Simulation summary

Task: estimate the DFT-LDA result for a Pd substitutional on Co in tetragonal Co2ZrSi2 (I4/mmm, tetragonal) (1 in 10) (remark: doubtful: it includes the strain energy of another functional's geometry).
Answer: substitution energy 0.45 eV

Q: What does HSE06 hybrid DFT give for N substituting for O (3-fold site) in Hf3TiO8 (P-43m) (1 in 16) (remark: doubtful: it includes the strain energy of another functional's geometry)?
A: The substitution energy is 5.49 eV.

Task: estimate the r2SCAN meta-GGA result for P substituting for S (site 2 of 2) in Y8C3NS4 (R-3m) (1 in 8).
Answer: substitution energy 1.73 eV

Task: estimate the HSE06 hybrid DFT result for Pd substituting for Au (14-fold site) in LaScAu4In2 (R-3m) (1 in 16).
Answer: substitution energy -0.57 eV

Q: What does DFT-LDA give for an In substitutional on Sn (site 2 of 3) in monoclinic HfSn3S8 (Pm, monoclinic) (1 in 6) (remark: doubtful: it includes the strain energy of another functional's geometry)?
A: The substitution energy is 0.39 eV.

Q: What does OFR2 give for a Br substitutional on O (site 3 of 4) in monoclinic CaAl2O4 (P2_1/m, monoclinic) (1 in 16) (remark: doubtful: it includes the strain energy of another functional's geometry)?
A: The substitution energy is 7.13 eV.

Q: What does vdW-DF3-opt2 give for an Ir substitutional on Rh in cubic Rh2CuGe (Fm-3m, cubic) (1 in 16)?
A: The substitution energy is 0.56 eV.

Task: estimate the OFR2 result for a Hg substitutional on Ga (site 3 of 6) in trigonal Ga6TeSe2S3 (P3m1, trigonal) (1 in 18) (remark: doubtful: it includes the strain energy of another functional's geometry).
Answer: substitution energy 1.42 eV